DFT results

product complex of the gas-phase protolysis Co(Me-amd)2 + HI → Co(Me-amd)I + HMe-amd, quartet; HMe-amd: N,N'-dimethylacetamidine, Me-amd: N,N'-dimethylacetamidinate; ωB97X-D3(BJ); Co-N distance (bond that the reaction breaks) 2.03 Å; Co-N Mayer bond order (bond that the reaction breaks) 0.53; H-I distance (bond that the reaction breaks) 2.52 Å; H-I Mayer bond order (bond that the reaction breaks) 0.16; Co-I distance (bond that the reaction forms) 2.57 Å; Co-I Mayer bond order (bond that the reaction forms) 0.76